Calculated properties

| Compound | Symmetry | Case | Functional | Remark | Mean electron mass [electron masses] |
|---|---|---|---|---|---|
| beryllium mercury telluride (Be$_3$HgTe$_4$) | P-43m | - | DFT-LDA | - | 0.14 |
| Ag$_2$CdS$_3$SeSi | Cm | - | MS0 | - | 0.20 |
| Br$_4$I$_2$Rb$_2$Te | I4/m | - | DFT (PBEsol) | - | 0.44 |
| CaSnZnCdO4 | Pm | - | DFT-LDA | - | 0.38 |
| calcium zinc chloride (CaZnCl$_4$) | I4$_1$/a | - | PBEsol+D3(BJ) | doubtful | 0.44 |
| ordered Hf$_{0.6}$Ti$_{0.4}$S$_2$ | C2/m | - | BEEF-vdW | doubtful | 0.86 |
| barium lead fluoride (Ba$_2$PbF$_6$) | Immm | - | DFT (PBEsol) | - | 0.94 |
| BiO$_8$SbSc$_2$ | Cmmm | - | TM | - | 0.29 |
| B$_2$CS | I-42d | - | MVS | - | 0.34 |
| cesium rubidium indium oxide (CsRbIn$_2$O$_2$) | Cm | - | r2SCAN+D3(BJ)-ATM | - | 0.45 |
| AlCOY | P6$_3$mc | - | DFT-LDA | - | 0.47 |
| HBiSe₂O₆ | Cmc2₁, no. 36 | - | PBEsol+D3(BJ) | - | 0.82 |
| SnAu2F8 | P-1 | sheet, 2 layers | HISS | - | 2.57 |
| Cu2Ga4P2SeS3 | C2 | - | DFT (PBEsol) | - | 0.10 |
| Ga$_5$InS$_4$Se$_2$ | Cm | two-dimensional crystal, layer count 1 | DFT-LDA | - | 0.18 |
| tin platinum sulfide (Sn$_3$PtS$_8$) | P2/m | - | DFT-LDA | doubtful | 0.75 |